Simulation summary

With GGA-PBE, we obtain for Ba2TiPbO6 (space group P4mm) a mean electron effective mass of 0.49 electron masses.
With rev-vdW-DF2, we obtain for monoclinic ZnCd4HgS6 (space group Pm) a mean electron effective mass of 0.08 electron masses.